Computed values

monoclinic Cd2NiTeO6(010) (P2_1/c, no. 14) by r2SCAN+U -> adsorption energy of atomic hydrogen on a surface anion -0.62 eV
MgMnO3 ilmenite(0001) by r2SCAN+U -> adsorption energy of atomic hydrogen on a surface anion -0.74 eV